{"formula": "Al7BN8", "sg": "Cm", "case": "Mo on Al's site, an ordered alloy, on the 4b site with 4 N neighbours at a mean 1.90 Å, in the growth that favours it most, with chemical potentials relative to the elements of 0 eV for Mo and -2.17 eV for Al", "xc": "r2SCAN with HSE06 band edges", "remark": "the host itself is unstable; the chemical potentials are unsure; an unsure finite-size correction; not checked against measurements", "formation energy (charge +3, Fermi level at VBM) [eV]": -4.51}
{"formula": "2H-WS2", "sg": "P63/mmc, no. 194", "case": "P at the W position (P_W), best-case growth conditions for incorporation, μ_P = -0.33 eV and μ_W = -2.43 eV with the elemental standard states as zero", "xc": "r2SCAN+rVV10 with HSE06 band edges", "remark": "not checked against measurements", "formation energy (charge +1, Fermi level at VBM) [eV]": 3.30, "formation energy (charge 0, Fermi level at VBM) [eV]": 3.23, "formation energy (charge -1, Fermi level at VBM) [eV]": 3.63, "ΔHf (EF = E_VBM + Eg/2) [eV]": 2.84}
{"formula": "zinc blende Ge0.5Si0.5", "case": "Ag at the Si position (Ag_Si), best-case growth conditions for incorporation, μ_Ag = 0 eV and μ_Si = 0 eV with the elemental standard states as zero", "xc": "r2SCAN with HSE06 band edges", "remark": "the defect may not keep this charge in a larger cell; not checked against measurements", "formation energy (charge -3, Fermi level at VBM) [eV]": 5.70}
{"formula": "alpha-SnO", "case": "Ag at the Sn position (Ag_Sn), best-case growth conditions for incorporation, μ_Ag = 0 eV and μ_Sn = 0 eV with the elemental standard states as zero", "xc": "r2SCAN+rVV10 with HSE06 band edges + a hydrogenic model with r2SCAN's band mass", "remark": "an unsure finite-size correction; not converged with the cell's size; not checked against measurements", "formation energy (charge 0, Fermi level at VBM) [eV]": 1.58}
{"formula": "YAG (Y3Al5O12)", "sg": "Ia-3d", "case": "P on O's site, in the growth that favours it most, with chemical potentials relative to the elements of -0.05 eV for P and -4.25 eV for O", "xc": "r2SCAN with HSE06 band edges", "remark": "an unsure finite-size correction; not checked against measurements", "formation energy (charge +5, Fermi level at VBM) [eV]": -9.46, "formation energy (charge +4, Fermi level at VBM) [eV]": -7.00, "formation energy (charge +3, Fermi level at VBM) [eV]": -4.58}
{"formula": "GeSi3", "sg": "P-4m2", "case": "interstitial Pd, an ordered alloy, in the growth that favours it most, with chemical potentials relative to the elements of -1.02 eV for Pd", "xc": "r2SCAN with HSE06 band edges", "remark": "a lower state may be missing; not checked against measurements", "formation energy (charge 0, Fermi level at VBM) [eV]": 1.87, "ΔHf (EF = E_VBM + Eg/2) [eV]": 1.87}
{"formula": "alpha-GeTe", "sg": "R3m, no. 160", "case": "S at the Te position (S_Te), best-case growth conditions for incorporation, μ_S = -0.6 eV and μ_Te = -0.08 eV with the elemental standard states as zero", "xc": "r2SCAN+rVV10 with HSE06 band edges", "remark": "not checked against measurements", "formation energy (charge 0, Fermi level at VBM) [eV]": 0.37, "formation energy (charge -2, Fermi level at VBM) [eV]": 2.37, "ΔHf (EF = E_VBM + Eg/2) [eV]": 0.37}
{"formula": "monoclinic HfO2", "case": "P interstitial defect (P_i), at the chemical-potential limit giving the lowest formation energy, Δμ(P) = 0 eV (elemental reference)", "xc": "r2SCAN with HSE06 band edges", "remark": "a lower state may be missing; not checked against measurements", "formation energy (charge -3, Fermi level at VBM) [eV]": 18.23, "ΔHf (EF = E_VBM + Eg/2) [eV]": 2.83}